{"formula": "Y–O bond cleavage in YCl₂(H₂O)-OY(OH)₂(H₂O) (a cluster model of Y₂O₃) by H₃PO₄ in aqueous solution", "case": "microsolvated by 3 extra waters, 1 mol/L etchant, metal binds the entering ligand first", "xc": "r2SCAN-D4/SMD//B3LYP-D4", "remark": "this method missed its lab check; the change with temperature is unreliable; the metal has fewer neighbors than in many solids, so may react far more easily than its film; the metal may hold too few waters; ωB97M-V's barriers on metals are below measured ones; forms with a further bridge, which can be much lower, were left out", "log10 of the reaction rate per bond in 1/s from the Eyring equation at 80 °C with 1 M etchant": 6.4, "log10 of the reaction rate per bond in 1/s from the Eyring equation at 160 °C with 1 M etchant": 7.6}
{"formula": "aqueous oxidation of the Si-H bond of Si(SiH3)(CH3)(OH)-H (a cluster model of silicon with carbon) by HO2⁻", "case": "explicit solvation by 3 extra waters, 1 molar etchant, oxidation in more than one elementary step", "xc": "ωB97M-V/C-PCM//B3LYP-D4", "remark": "this method missed its lab check; the change with temperature is unreliable", "log10 of the reaction rate per bond in 1/s from the Eyring equation at 80 °C with 1 M etchant": 3.7}
{"formula": "water-induced splitting of the Si–N linkage of Si(NH₂)₃-NHSiH₃ (a molecular model of silicon nitride) in aqueous media", "case": "in neat water with 3 additional explicit waters, associative route", "xc": "r2SCAN-D4/SMD//B3LYP-D4", "remark": "this method missed its lab check; the change with temperature is unreliable; ωB97M-V's Si-N barriers are far below those from measured etch rates", "common logarithm of the transition-state theory (TST) rate per bond per second in pure water at 80 °C": 2.0, "common logarithm of the transition-state theory (TST) rate per bond per second in pure water at 160 °C": 2.5}
{"formula": "the aqueous cleavage of the Si-N bond of Si(OPO(OH)2)(OH)2-NHSiH3 (a cluster model of nitride in phosphoric acid) by water", "case": "3 further explicit waters, in pure water, associative path", "xc": "r2SCAN-D4/SMD//B3LYP-D4", "remark": "this method missed its lab check; the change with temperature is unreliable; ωB97M-V's Si-N barriers are far below those from measured etch rates", "common logarithm of the transition-state theory (TST) rate per bond per second in pure water at 80 °C": 7.5, "common logarithm of the transition-state theory (TST) rate per bond per second in pure water at 160 °C": 8.3}